Compound & Space group & Case & Method & Remark & Result \\
\hline
Si dangling bond back-bonded to three N atoms near the interface of Si$_{3}$N$_{4}$ on the polar faces of Al$_{0.25}$Ga$_{0.75}$N & - & 1.0 Å into the amorphous Si3N4 from interface 2, the N face, (000-1), of Al0.25Ga0.75N against Si3N4, total charge 0, reaction: Si-H + H′2 → Si-H′ + HH′ & r2SCAN+rVV10 + transition-state theory with a kT/h prefactor & one path at one site in one model; not checked against measurements & log10 of the zero-point-corrected forward rate per second (at 125 °C) -8.0; log10 of the zero-point-corrected forward rate per second (at 400 °C) 0.8; log10 of the zero-point-corrected reverse rate per second (at 125 °C) -17.4; log10 of the zero-point-corrected reverse rate per second (at 400 °C) -4.8 \\
aqueous Si-N bond scission in SiF$_{3}$-NHSiH$_{3}$ (a cluster representing silicon nitride) by H$_{3}$PO$_{4}$ in the presence of H$_{3}$O⁺ & - & 3 further explicit waters, etchant at 1 mol/L, its parts already together, associative path & r2SCAN-D4/SMD//B3LYP-D4 & this method missed its lab check; in ωB97M-V/SMD it lies below a neighboring minimum, so is no barrier from that side & Gibbs energy of the first transition state relative to the separated reactants (Si-O forms, 25 °C) 36.0 kJ/mol \\
4H-SiC & - & $\mathrm{C_{i}}$-$\mathrm{Mg_{Si}}$ associate, 4H polytype, charge -1, Cs symmetry & PBEsol at r2SCAN's lattice & - & bond length C-C (at the defect) 1.290 Å \\
polar orthorhombic (Pca21) Hf$_{0.5}$Zr$_{0.5}$O$_{2}$ with Sc on 12.5% of the cation sites and compensating vacancies on 3.12% of the O sites & - & clamped to the polar phase's (001) plane at 0% biaxial strain, in its own lowest orientation, one quasi-random Hf14Zr14Sc4O62 cell & r2SCAN+rVV10 & not checked against measurements & energy relative to the polar Pca21 film 0.0 meV per formula unit \\
monoclinic HfO$_{2}$ & - & $\mathrm{W_{Hf}}$-$\mathrm{Sc_{Hf}}$ associate, charge 0, spin 1/2, about C1 symmetry, nucleus: O with 1 W at 2.13 Å and 3 Hf at 2.17 to 2.28 Å, 2.13 Å from the atom with the most spin & r2SCAN on HSE06 geometries & in a test radical the isotropic part was over 25% off the all-electron value & isotropic ¹⁷O hyperfine coupling a -5.18 MHz; axial ¹⁷O hyperfine coupling b (A∥ = a + 2b) -5.17 MHz \\
α-cristobalite SiO2(101) with 4.9 single silanols per nm² & - & band of the O-H stretch of weakly hydrogen-bonded OH bonded to Si (2 modes per cell) at the reacting site before the step O-HfCl3* + N2H4 → O-HfCl2(NHNH2)* + HCl (earlier: HfCl4 binds at O-H and loses Cl as HCl), 1.6 nm² cell & DFT (PBEsol) & not checked against measurements & infrared intensity (per cell, field normal to the surface) 140 km/mol \\
8-formula-unit perovskite BaTiO$_{3}$ cell containing 1 In in place of Ti and 1 H on interstitial sites & - & lowest arrangement found, stress-free, space group P1, pseudocubic axes a ≤ b ≤ c & DFT-LDA & the same calculation in r2SCAN+rVV10 missed its lab check; the cell is polar, so this may be a frozen ferroelectric's response & soft-mode frequency along a 89 cm-1; soft-mode frequency along b 137 cm-1; soft-mode frequency along c 166 cm-1; soft-mode share of the ionic permittivity along a 0.35; soft-mode share of the ionic permittivity along b 0.19; soft-mode share of the ionic permittivity along c 0.15 \\
Ni(CH2CHCH2)Cp adsorbed on Si-terminated NiSi2(111) precovered with 15.6 Ni per nm² & - & 1.15 nm² cell & rev-vdW-DF2 & - & net Bader charge on the adsorbate -0.56 e; work function change on adsorption -0.86 eV; highest harmonic wavenumber of the adsorbate 3097 cm-1 \\
hexafluoroacetylacetone (enol) adsorbed on β-Si3N4(0001) with 6.0 OH and 6.0 NH per nm² & - & coverage 0.67 per nm², intact & r2SCAN+rVV10 & the surface is metastable, as it has a lower form & net Bader charge on the adsorbate -0.02 e; vacuum level shift on adsorption -0.20 eV \\
nitrogen adatom on aluminum (100) & - & - & transition-state theory on PBEsol with r2SCAN+rVV10's prefactor & the same calculation in r2SCAN+rVV10 missed its lab check on barriers & rate per path of hopping in the easiest direction (25 °C) 160000 s⁻¹; rate per path of hopping in the easiest direction (100 °C) 6.3e+06 s⁻¹; rate per path of hopping in the easiest direction (250 °C) 4.3e+08 s⁻¹; rate per path of hopping in the easiest direction (400 °C) 4.5e+09 s⁻¹ \\
an N vacancy with added H near the interface of Si3N4 on the polar faces of GaN & - & 5.1 Å into the amorphous Si3N4 from interface 1, the Ga face, (0001), of GaN against Si3N4 & HISS & one site in one model; includes a wider rearrangement of the stack; the passivant doesn't stay bonded at the defect; its rebonding leaves an atom further out short of a bond; its depth differs with its charge; not checked against measurements & binding energy (positive if bound) relative to a free H atom (charge +1 before and after) 3.42 eV; binding energy (positive if bound) relative to a free H atom (charge 0 before and after) 2.79 eV; binding energy (positive if bound) relative to a free H atom (Fermi level at mid-gap of GaN) 3.83 eV; binding energy (positive if bound) relative to a free H atom (Fermi level at the CBM of GaN) 2.32 eV \\
a free-standing (110) film of 10 cation layers cut from rock salt (Fm-3m) ZnO & - & 2×2 cell, with 3 HF taken up on each face per 51 Å² cell & r2SCAN+rVV10 & not checked against measurements; sensitive to the arrangement of H & magnitude of the difference between its faces' vacuum levels 0.00 eV; change in ionisation energy from the bare film (from the bulk band edge, mean of both faces) 0.39 eV \\
amorphous indium gallium zinc oxide with an atomic ratio of In:Ga:Zn = 1:2:1 & - & O atom (bonded to 1 In, 1 Ga and 1 Zn at 1.85 to 2.21 Å), defect-free, quenched sample 7 & r2SCAN meta-GGA & such values missed their lab check; a learned potential made the glass & quadrupole coupling C_Q of ¹⁷O 5.18 MHz; field-gradient asymmetry η 0.76 \\
hexagonal Hf & P6$_{3}$/mmc & chromium diffusion by exchange with a vacancy, on Hf's site, paired with a vacancy of Hf & optB86b-vdW on r2SCAN geometries & not checked against measurements & migration barrier (within the (001) plane) 0.79 eV; upper bound on the migration barrier (in all three dimensions) 0.82 eV; top of the highest hop in which the guest moves (above the lowest guest-vacancy pair) 0.79 eV; solute-vacancy binding energy (positive if they attract) -0.01 eV \\
aqueous-phase reaction of HF$_{2}$⁻ with Ge(GeH$_{3}$)(OH)$_{2}$-GeH$_{3}$ (Ge cluster model) that breaks the Ge-Ge bond & - & 4 further explicit waters, etchant at 1 mol/L, an alternative to the lowest path found, direct path with no adduct & LC-ωPBE-D3(BJ)/SMD//B3LYP-D4 & this method missed its lab check; ωB97M-V's barriers for Ge and SiGe are far above those from measured etch rates & Gibbs energy barrier at 25 °C (largest rise from the reactants or any minimum reached first) 130.5 kJ/mol \\
the reaction CH3CCCCH2* → CH3CC* + CH2C* on Al/Rh-terminated RhAl(110) precovered with 4.9 AlCl per nm² & - & 1.01 nm² cell & RPBE//rev-vdW-DF2 & an adsorbed state may be short-lived & activation barrier from the adsorbed reactant 0.96 eV \\
Si dangling bond with two Ge back bonds and one O back bond near the interface between a HfO$_{2}$/SiO$_{2}$ stack and Si$_{0.75}$Ge$_{0.25}$(001) strained to the Si lattice constant & - & 0.4 Å into the Si0.75Ge0.25 from interface 4, the lower (001) face of Si0.75Ge0.25 against SiO2, total charge 0, reaction: Si-H + HCl → Si-Cl + H2 & r2SCAN meta-GGA & one path at one site in one model; not checked against measurements & reaction energy from separated reactants to separated products -0.90 eV \\
gas-phase oxidative addition of CH₄ to RuCl₂(CO)₂ to form RuH(CH₃)Cl₂(CO)₂ & - & - & ωB97M-V//ωB97X-D3(BJ) & this method missed its lab check on activation energies; a lower saddle may exist & transition-state enthalpy at 298 K (relative to the separated reactants, singlet path, step 1 of 2) 14.0 kJ/mol \\
interstitial nitrogen at the metastable variant of the coincidence interface of θ-phase CuAl$_{2}$(001) with Al termination and TaN(0001) with the WC structure and Ta termination & - & one solute atom per 1.08 nm², matched at 3:15 surface cells, rotated by 15°, TaN strained by 0.1% and -3.7% & r2SCAN meta-GGA & this method missed its lab check; an idealized interface, with no sites tried inside the TaN; the clean interface may be only metastable; it's nearly two separate defects in one place; may depend strongly on the coverage; the host has moments that may be an artifact; the conductor would break within itself first; the fracture surfaces are metastable & Rice-Wang change in the work of separation per solute atom (negative if embrittling) (solute on the TaN fracture surface) -0.77 eV; change in the work of separation per area (solute on the TaN fracture surface) -0.11 J/m² \\
(-201) slab in vacuum with 4 cation layers cleaved from bulk θ-Al$_{2}$O$_{3}$ (space group C2/m) & - & indexed on a 11.8 × 2.9 × 5.6 Å cell, bare & r2SCAN+rVV10 & the same calculation in HSE06 missed its lab check; the k-mesh can miss a band edge & ionisation energy (from the bulk band edge, mean of both faces) 7.88 eV \\
third intermediate in the aqueous cleavage of the Si-P bond of SiF3-PH2 (a cluster model of phosphorus-doped silicon) by HF2⁻ & - & 3 further explicit waters, etchant at 1 mol/L, associative path; at this point: adduct & B3LYP-D4/C-PCM & - & Si-P distance (bond to the leaving group) 2.564 Å \\
gaseous PCl5 & - & name: phosphorus pentachloride & binary-encounter-Bethe (BEB) theory on G0W0 levels//ωB97X-D3(BJ) & this method missed its lab check & peak total electron-impact ionization cross section 19.9 Å² \\
the second intermediate in the aqueous cleavage of the Si-O bond of SiF3-OSiH3 (a cluster model of SiO2) by H3PO4 & - & 2 further explicit waters, etchant at 1 mol/L, associative path; at this point: adduct & ωB97M-V/SMD//B3LYP-D4 & - & Si-O Wiberg bond order (bond to the leaving group) 0.55; intrinsic atomic orbital charge on the central Si 1.95 e; intrinsic atomic orbital charge on the leaving O -1.00 e \\
α-In$_{2}$Se$_{3}$-type monolayer Ga$_{2}$SeTe$_{2}$ (Se-Ga-Te-Ga-Te, bottom to top) & - & the polar form is the one with its fourfold metal below, in the reversed form with its fourfold metal above, on the polar form's lattice & r2SCAN+rVV10 & not checked against measurements; the polar form is unstable & Ga-Se distance (Ga with 6 neighbors) 2.59 Å; Ga-Te distance (Ga with 6 neighbors) 2.88 Å; shortest Ga-Te distance (Ga with 4 neighbors) 2.54 Å; longest Ga-Te distance (Ga with 4 neighbors) 2.63 Å \\
sinoite (Si$_{2}$N$_{2}$O) & - & point defect $\mathrm{Sc_{Si}}$, charge +1, spin 1, about C1 symmetry, nucleus: Sc with 1 O at 1.85 Å and 4 N at 1.97 to 2.87 Å, part of the defect, 2.17 Å from the atom with the most spin & HSE06 hybrid DFT & transition-metal guests' couplings missed their lab check & isotropic ⁴⁵Sc hyperfine coupling a -16.2 MHz; axial ⁴⁵Sc hyperfine coupling b (A∥ = a + 2b) 1.09 MHz \\
zircon-type HfSiO$_{4}$ & - & point defect $\mathrm{Br_{O}}$ & DD-RSH-CAM & this method missed its lab check & highest stable charge 1 e; lowest stable charge -1 e \\
diamond (C) & - & $\mathrm{Mg_{C}}$-$\mathrm{Be_{C}}$ associate, charge -1, spin 1/2, about Cs symmetry, nucleus: C with 4 C at 1.50 to 1.55 Å, 1.5 Å from the atom with the most spin, mean of 2 alike & PBEsol on HSE06 geometries & - & isotropic ¹³C hyperfine coupling a -8.02 MHz; axial ¹³C hyperfine coupling b (A∥ = a + 2b) 1.97 MHz; net spin on the atom (in its Voronoi cell) 0.010 electrons \\
oxygen interstitial near the heterointerface of an amorphous HfO$_{2}$ film on amorphous InGaZnO$_{4}$ & - & 6.9 Å into the amorphous InGaZnO4 from interface 2, bonded to 1 In + 1 O + 1 Zn at charge 0, bonded to 1 Ga + 3 Zn at charge -2 & r2SCAN meta-GGA & one site in one model; shallow levels aren't counted; includes a wider rearrangement of the stack; the defect moves or rebonds away from this site; its depth differs with its charge & stable charge with the Fermi level at the VBM of amorphous InGaZnO4 0.00 e; stable charge with the Fermi level at the CBM of amorphous InGaZnO4 -2 e \\
Ti-O cleavage by aqueous acetic acid in a Ti(OH)$_{3}$-OTi(OH)$_{3}$ cluster representing TiO$_{2}$ & - & 3 further explicit waters, etchant at 1 mol/L, a path on which the metal first binds the new group & r2SCAN-D4/SMD//B3LYP-D4 & this method missed its lab check; no saddle was found, so a constrained structure stands in for it; includes the metal's uptake of water; the metal may hold too few waters; forms with a further bridge, which can be much lower, were left out & Gibbs energy of the third transition state relative to the separated reactants (Ti-O breaks, 25 °C) 16.6 kJ/mol \\
inward diffusion of F at the Si-terminated ZrSi2(021) surface & - & axes c < a < b, the most weakly bound atom of an adsorbed layer of 4.9 F atoms/nm² (3 per cell), with the others left on the surface, from its most stable site up to 2.58 Å deep to that 2.58 to 5.16 Å deep & RPBE on rescaled rev-vdW-DF2 geometries & not checked against measurements; metastable, as a structure with another adatom moved lies lower; the saddle leads to a state with another adatom moved; not the effective barrier, as the route passes a lower minimum that would trap the atom & energy of the saddle point relative to the starting site (without zero-point energy) 0.34 eV \\
bilayer of BiTeI (Te-Bi-I from the bottom) in AbC BaC stacking & - & sites lettered from the bottom, anions in capitals & optB86b-vdW & not checked against measurements; sensitive to the choice of valence shells & energy relative to AbC AcB stacking -3.31 meV per unit cell; interlayer spacing between the facing atomic planes 3.189 Å \\
an extra Pd atom in amorphous InGaZnO4 & - & charge +2, mean over cells & r2SCAN+rVV10 on r2SCAN geometries & not checked against measurements; a learned potential made the glass; a saddle is unconfirmed; a lower path may be missing & barrier to migrate 10 Å from its lowest site 2.94 eV \\